Computed values

Calculations on BLi3O3 [Pnma] with r²SCAN+rVV10 yield a total magnetic moment per atom of 0.00 Bohr magnetons per atom.
With r2SCAN, we obtain for LiMnN4Sr2 [Cmc21] a density of 4.40 g cm⁻³, a formation energy with respect to competing phases of 72 meV per atom and a cohesive energy of 4.18 eV/atom.